With PBE0-D3(BJ) on r²SCAN+rVV10 geometries, we obtain for the reaction Hf-O + CH3OH → Hf-OCH3 + H-O of one molecule with one Hf-O bond in glassy HfSiO₄ (at one 1.98 Å bond selected for a low transition-state energy, attacked Hf coordinated by 6 O, leaving O by 1 Si and 1 Hf, Hf–O–Si angle 142°) (remark: a learned potential made the glass; the attacked bond doesn't fully break) a theoretical gap of the cell at Γ (in the product) of 6.82 eV.
Calculations on TiO2 (P42/mnm) (rutile-type structure, in shear on (110) along [001], other stresses relaxed) with r²SCAN yield a strain energy (at 1.4% shear strain) of 0.8 meV/atom.
With dielectric-dependent range-separated hybrid r²SCAN, we obtain for interstitial molybdenum within the layer of free-standing single-layer 2H-WS₂ a most stable charge with Fermi level in mid gap of 0.00 e, a highest stable charge of 1 e and a lowest stable charge of -1 e.
Calculations on gaseous TaHF2 (name: difluorohydridotantalum) with G0W0@ωB97X-D3(BJ)//ωB97X-D3(BJ) (remark: not checked against measurements; a ground state's spin is unsure) yield a binding energy of occupied level 1 (counted from the highest, with levels of like energy grouped) of 8.1 eV, a binding energy of occupied level 2 (counted from the highest, with levels of like energy grouped) of 8.7 eV, a binding energy of occupied level 3 (counted from the highest, with levels of like energy grouped) of 11.6 eV, a binding energy of occupied level 4 (counted from the highest, with levels of like energy grouped) of 12.0 eV, a binding energy of occupied level 5 (counted from the highest, with levels of like energy grouped) of 15.4 eV and a binding energy of occupied level 6 (counted from the highest, with levels of like energy grouped) of 16.0 eV.
With HSE, we obtain for Ga on the Si site neighboring Si on the C site in 4H-silicon carbide (lowest formation energy configuration for each q) (remark: the pair may not be bound; not checked against measurements) a relaxation volume (charge -1, Fermi level at the valence band top) of 19.3 Å³, a relaxation volume (charge -1, Fermi level at the conduction band bottom) of 19.0 Å³, a slope of the formation energy with tensile biaxial strain in the (001) plane (charge -1, Fermi level at the valence band top) of -463 meV/%, a slope of the formation energy with tensile strain under uniaxial stress along [100] (charge -1, Fermi level at the valence band top, minimum over orientations) of -197 meV/% and a slope of the formation energy with tensile strain under uniaxial stress along [100] (charge -1, Fermi level at the valence band top, maximum over orientations) of -176 meV/%.
With rev-vdW-DF2, we obtain for Ta(CH3)3Cl2 adsorbed on Si-terminated TaSi2(10-12) precovered with 3.9 N(CH3)2 per nm² (1.53 nm² cell) a net Bader charge on the adsorbate of -0.08 e, a work function change on adsorption of 0.24 eV and a highest harmonic wavenumber of the adsorbate of 3035 cm-1.
With HISS, we obtain for a Si vacancy near the interface of Si3N4 on Si(111) (7.0 Å into the Si from interface 1, at a site bonded to 4 Si, Fermi level at the VBM of Si, against Si) (remark: one site in one model; not checked against measurements) a formation energy (charge +2) of 4.27 eV, a formation energy (charge +1) of 4.36 eV, a formation energy (charge 0) of 4.58 eV and a formation energy (charge -1) of 5.60 eV.
Calculations on Al on the Ga site neighboring Be on the Ga site in beta-gallium oxide (C2/m) (defect charge 0, S = 1/2, Ga positions (4 × O, d_avg = 1.84 Å) and (6 × O, d_avg = 2.00 Å), ~C1 point symmetry) with DD-PBE0 on HSE06 geometries yield a net spin on all the Al atoms of 0.00 electrons, a net spin on all the Be atoms of -0.01 electrons, a net spin on all the Ga atoms of -0.02 electrons and a net spin on all the O atoms of 1.02 electrons.
With r²SCAN, we obtain for an O atom (bonded to 1 In, 2 Ga and 1 Zn; 3.84 Å from the defect) at an O vacancy (charge +2; the missing O was bonded to 1 In and 2 Zn; nearest metals Zn at 2.0 Å, In at 2.0 Å, Zn at 2.1 Å, Ga at 3.5 Å and In at 3.7 Å) in In-Ga-Zn oxide (amorphous, 1:2:1 metal atomic ratio) (remark: not checked against measurements; a learned potential made the glass; includes a lasting rearrangement of the glass; without the cell's charged background, about 0.2 eV higher per unit of positive charge; with the core hole its sign may differ) an initial-state O 1s binding-energy shift (relative to its element's mean in the defect-free film) of 0.49 eV and an initial-state O 1s binding-energy shift (relative to the same atom without the defect) of 0.28 eV.
Calculations on t-HfO₂:Ag (P42/nmc) with 6.25% Ag on the cation sublattice and 4.69% charge-compensating V_O on the O sublattice (zero stress, one Hf₃₀Ag₂O₆₁ special quasirandom structure (SQS)) with HSE06 on r²SCAN+rVV10 geometries (remark: not checked against measurements; the tetragonal cell is distorted, and is tetragonal only on average) yield a theoretical band gap (counting any defect levels) of 4.34 eV.
With PBEsol on r²SCAN geometries, we obtain for Ga diffusion via vacancies in nickel disilicide (Fm3̄m) (Si sublattice, paired with V_Si, rich limits at the elemental references or the onset of spontaneous vacancy formation, other compounds not considered) (remark: the same calculation in r2SCAN missed its lab check; an upper bound; diffusion in real samples may be far faster) an activation energy of diffusion with equilibrium vacancies (Ni-rich) of 1.35 eV and an activation energy of diffusion with equilibrium vacancies (Si-rich) of 2.02 eV.
With PBEsol ΔSCF on r²SCAN geometries, we obtain for Mg on the Si site neighboring Ti on the Si site in beta-silicon nitride (charge -2, atom: Mg with 4 N at 1.94 to 1.95 Å, part of the defect) (remark: such values missed their lab check, which had only other elements; the frozen core may make Mg's shifts 10 to 20% too large) a core-level Mg 2p binding-energy shift (relative to Mg on Si's site at charge -2) of 0.15 eV.
Calculations on an O atom (bonded to 2 Ga and 1 Zn; 3.71 Å from the defect) at interstitial H (charge -1; as H on metal; nearest metals In at 1.7 Å, Zn at 2.7 Å, Zn at 2.9 Å, Ga at 3.3 Å and Ga at 3.8 Å) in In-Ga-Zn oxide (amorphous, 2:3:1 metal atomic ratio) with r²SCAN (remark: such values missed their lab check; a learned potential made the glass; usually not the lowest form at this charge; includes a lasting rearrangement of the glass; the sign means little, as η is near 1) yield a quadrupole coupling C_Q of ¹⁷O of 5.37 MHz and a field-gradient asymmetry η of 0.93.
Calculations on an N atom (bonded to 2 C and Ta, and to Ga of the surface) of intact adsorbed Ta(NMe2)5 on GaAs(110) (clean surface) (0.74 nm⁻² coverage) with r²SCAN ΔSCF on r²SCAN+rVV10 geometries (remark: not checked against measurements) yield a core-level N 1s binding-energy shift (relative to N bonded to 2 C and Ta in gaseous Ta(NMe2)5, a mean over 5 such atoms) of 0.27 eV, an initial-state part of the N 1s shift (relative to N bonded to 2 C and Ta in gaseous Ta(NMe2)5, a mean over 5 such atoms) of 1.82 eV and a final-state (screening) part of the N 1s shift (relative to N bonded to 2 C and Ta in gaseous Ta(NMe2)5, a mean over 5 such atoms) of -1.55 eV.
With rev-vdW-DF2, we obtain for the conversion of surface-bound CH₃CH(CH₃)OH to surface-bound CH₃CH(CH₃)O and one H adatom on Ru(0001) with acac preadsorbed at an areal density of 2.5 nm⁻² (1.59 nm² cell, acac: acetylacetonate) (remark: this method missed its lab check on clean surfaces' barriers; the barrier may be too high, as the path starts above the reactants' lowest state; any barrier to entering the layer is left out) an energy of the transition state relative to the gas-phase reactant of 0.04 eV.
With r²SCAN+rVV10, we obtain for a polar Pca2_1 Hf₀.₅Zr₀.₅O₂(001) slab between the (0001) faces of two titanium electrodes shorted together (ordered alloy, 8 cation layers thick, Ti (hcp) strained to the film's in-plane lattice, single-domain state, abrupt interfaces, polarization zero at cubic fluorite) (remark: the same calculation in HSE06 missed its lab check; the film became distorted at an interface) an electron barrier (interface that the polarization points away from) of 0.94 eV, an electron barrier (interface that the polarization points toward) of 0.45 eV, a hole barrier (interface that the polarization points away from) of 3.64 eV and a hole barrier (interface that the polarization points toward) of 4.13 eV.
Calculations on atomic Zn adsorbed on Rh(111) precovered with 15.9 Zn per nm² (1.57 nm² cell) with r²SCAN+rVV10//rev-vdW-DF2 (remark: the same calculation in rev-vdW-DF2 missed its lab check on clean surfaces; the slab's lower magnetic state isn't used; the clean surface's cell may differ in width) yield a change in adsorption energy from the clean surface (positive if weaker) of 1.37 eV.
Calculations on the surface reaction MoBr₄(a) → MoBr₃(a) + Br(a) on the Si termination of Mo₃Si(110) in the presence of 8.9 preadsorbed Si atoms per nm² (surface cell area 1.35 nm²) with optB88-vdW//rev-vdW-DF2 (remark: the same calculation in rev-vdW-DF2 missed its lab check on clean surfaces' barriers; the saddle has no imaginary mode on a rigid slab; the clean surface was searched harder than the layer) yield an energy of the transition state less that on the clean surface, both relative to the gas of 0.89 eV.
Calculations on C on the O site in bixbyite indium oxide (Ia3̄) (total spin moment of 1 μB in the +3 charge state and 0 μB in the +2 charge state) with r²SCAN (remark: it has rearranged away from the named sites; a lower state was found; one charge is never the lowest (negative U); from an extrapolated curve; such barriers missed their lab check, and real ones can be far lower) yield a classical capture barrier from the configuration-coordinate curves (electron capture at charge +3) of 0.00 eV and a Marcus capture barrier (electron capture at charge +3) of 0.00 eV.
Calculations on F on the O site neighboring Y on the Ge site in hexagonal germanium dioxide (charge +1, spin 1/2, about C1 symmetry, nucleus: Ge with 4 O at 1.71 to 1.77 Å, 4.03 Å from the atom with the most spin) with HSE yield a quadrupole coupling eQVzz/h of ⁷³Ge of 29.5 MHz, a field-gradient asymmetry η of 0.56 and a net spin on the atom (in its Voronoi cell) of 0.000 electrons.
With r²SCAN+rVV10//rev-vdW-DF2, we obtain for solid Cr(C2HF2N)(CO)5 (C2HF2N has SMILES [C-]#[N+]C(F)F) (molecular crystal in the P1̄ structure, primitive cell of 2 formula units) (remark: the same calculation in rev-vdW-DF2 missed its lab check on differences between like compounds; melting and decomposition are ignored; a very soft mode may overstate the entropy and pressure) a log10 of the vapor pressure in Pa (-75 °C) of -7.1, a log10 of the vapor pressure in Pa (-25 °C) of -1.8, a log10 of the vapor pressure in Pa (25 °C) of 1.7 and a sublimation temperature at a vapor pressure of 1 Torr of 305 K.
Calculations on the aqueous cleavage of the Si-Si bond of SiH(SiH3)2-SiH3 (a cluster model of silicon) by HF (6 further explicit waters, etchant at 1 mol/L, direct path with no adduct) with ωB97M-V/C-PCM//B3LYP-D4 (remark: this method missed its lab check; the change with temperature is unreliable) yield a log10 of the Eyring rate per bond in s⁻¹ (80 °C, 1 mol/L of etchant) of -7.5.
With GGA-PBEsol, we obtain for the anatase polymorph of TiO₂ with 1 Sc and 1 V incorporated substitutionally at Ti sites for every 16 formula units (most favorable arrangement found, no external stress) (remark: the same calculation in r2SCAN+rVV10 missed its lab check; these methods wrongly put other TiO2 phases below rutile) an energy relative to the rutile phase of -49.9 meV per formula unit.
Calculations on the gas-phase dissociation Co(CO)2(NO)(NMe3) → Co(CO)2(NO) + NMe3 with B2GP-PLYP-D3(BJ)//ωB97X-D3(BJ) (remark: not checked against measurements) yield a bond dissociation energy at 0 K of 1.25 eV.
Calculations on AlMe2(OiPr) adsorbed on W(110), with half a layer of O in threefold hollows (2×1) (molecular adsorption, coverage 0.88 nm⁻²) with r²SCAN+rVV10 (remark: at best metastable, as a reacted form is lower in r2SCAN+rVV10) yield a deformation energy of the surface of 0.59 eV, a deformation energy of the adsorbate of 0.87 eV, an interaction energy of the deformed adsorbate and surface of -3.89 eV and a nonlocal dispersion term of the adsorption energy of -0.71 eV.
With RPBE on rescaled r²SCAN geometries, we obtain for a free-standing 0.93 nm thick (0001) film of Ti (P63/mmc) (4 atomic layers, 300 K, current along [11-20]) (remark: not checked against measurements; the relaxation wasn't fully converged; functionals differ widely on its moments) a ballistic conductance per width (Fermi level shifted by -0.2 eV) of 6.66 G₀/nm, a ballistic conductance per width (Fermi level shifted by -0.1 eV) of 6.84 G₀/nm, a ballistic conductance per width (Fermi level shifted by +0.1 eV) of 11.4 G₀/nm and a ballistic conductance per width (Fermi level shifted by +0.2 eV) of 11.9 G₀/nm.
With HSE, we obtain for Bi on the Sn site in rutile tin dioxide (total spin moment of 1 μB in the 0 charge state and 0 μB in the -1 charge state) (remark: such energies were too low in their lab check) a vertical photoionization energy (electron release from charge -1) of 1.14 eV and a vertical emission energy if radiative (hole capture at charge -1) of 1.72 eV.
Calculations on gaseous AlH2(OSiH3) (name: dihydrido(siloxo)aluminium) with G0W0@ωB97X-D3(BJ)//ωB97X-D3(BJ) yield a binding energy of occupied level 1 (counted from the highest, with levels of like energy grouped) of 11.1 eV.
Calculations on the reaction SiHCl2* → SiHCl* + Cl* (decomposition of an adsorbed fragment; the group's Cl moves to a surface Ge atom that is three or more bonds from its site, and its Si atom bonds to a surface Ge atom that is two bonds from its site) at the two atoms of one dimer (Ge-SiHCl2 and Ge-H) on otherwise unpassivated Ge(001)-(2×1) (2.56 nm² surface cell) with HSE06-D3(BJ)//r²SCAN+rVV10 (remark: not checked against measurements; the reference surface relaxed to a lower form) yield a reaction energy (to the product, at the best site found) of 0.06 eV.
With ωB97M-V//r²SCAN+rVV10, we obtain for the reaction O-H* + CoCl2(tmeda) → O-CoCl(tmeda)* + HCl (first ligand exchange; tmeda = tetramethylethylenediamine) on silanol-terminated SiO₂(101) in the α-cristobalite structure, αOH = 4.9 OH/nm² (single silanols only) (1.63 nm² surface cell) (remark: r2SCAN+rVV10 missed its lab check on barriers; the saddle may be that of another motion) an activation barrier (from the adsorbed state) of 1.15 eV, a transition-state energy (relative to the separated reactants) of -0.16 eV, a reverse barrier (from the adsorbed products) of 0.07 eV and an overall barrier (largest rise from any state to a later one, desorption included) of 1.19 eV.
Calculations on the gas-phase reaction Cu(dmae) → Cu + dmae (dmae: 2-dimethylaminoethoxo) with a collision-limit estimate on CCSD(T)//PBE0-D3(BJ) (remark: not checked against measurements; the program warned about an electronic state) yield a log10 of an upper bound on the high-pressure rate constant in s⁻¹ (200 °C) of -20.5, a log10 of an upper bound on the high-pressure rate constant in s⁻¹ (300 °C) of -13.9 and a log10 of an upper bound on the high-pressure rate constant in s⁻¹ (400 °C) of -9.3.
Calculations on an ordered monolayer of the phosphonic acid C6H7O3P (R-PO(OH)2 → RPO3H* + H*, R = phenyl, H* on a surface anion) on bare tetragonal SrTiO3(001), SrO-ended with rev-vdW-DF2 (remark: this kind of calculation missed its lab check; at one density or more, protons moved, so the layer isn't quite the equation's product; at one density or more, includes a rearrangement of the surface) yield a packing density with the lowest energy per molecule (out of 2.2, 3.3 and 4.95) of 2.20 molecules/nm².